Computed values

Within r²SCAN on r²SCAN+rVV10 geometries, the adsorbed product of the step O-H* + SiMe3(NMe2) → O-SiMe3* + HNMe2 on α-quartz SiO₂(0001) with a geminal silanol density of 9.7 nm⁻² (surface coverage 0.70 nm⁻²) (remark: the product may have lower forms) is found to have a vacuum-level shift upon adsorption (vs. the adsorbate-free surface) of -0.35 eV. the reaction ZnCl* + H* → Zn* + HCl* on Ir(111) was studied in harmonic transition-state theory on optB88-vdW//rev-vdW-DF2 (remark: the same calculation in rev-vdW-DF2 missed its lab check on barriers; no saddle was found on the path), where its log10 of the site-normalized forward rate constant in s⁻¹ at unit coverages, 200 °C equals -1.2, its log10 of the site-normalized forward rate constant in s⁻¹ at unit coverages, 300 °C equals 1.5, its log10 of the site-normalized forward rate constant in s⁻¹ at unit coverages, 400 °C equals 3.4 and its lg(k_rev/s⁻¹) at 300 °C, site-normalised, unit coverages equals 13.1. H_i in a-In-Ga-Zn-O (In:Ga:Zn = 1:3:2) (168-atom supercell, sample 6) was studied in HSE06 (relaxed in HSE06) (remark: a learned potential made the glass; not checked against measurements; the RPA puts such levels lower in energy), where its (+1/-1) transition level below the conduction band minimum (most stable site for each charge state, hydride only for charge -1) equals -0.42 eV and its EC − ε(+1/-1) with each charge state at its lowest-energy site equals -0.27 eV. PdSi in Pnma (0.2 at.% excess Pd) was studied in r²SCAN + transition-state theory with r²SCAN vibrations (remark: this method missed its lab check on diffusion in compounds; a lower path may exist), where its activation energy for net-transport (non-tracer) diffusion of whole formula units along the a axis at 300 °C equals 1.34 eV, its lg(D∥a/(cm²/s)) for net, non-tracer transport of complete formula units, T = 100 °C equals -24.2, its lg(D∥a/(cm²/s)) for net, non-tracer transport of complete formula units, T = 300 °C equals -17.9, its lg(D∥a/(cm²/s)) for net, non-tracer transport of complete formula units, T = 400 °C equals -16.2, its D0,a(formula unit), net transport, not tracer equals 7e-07 cm²/s and its activation volume for net-transport (non-tracer) diffusion of whole formula units along the a axis equals -0.61 atomic volumes.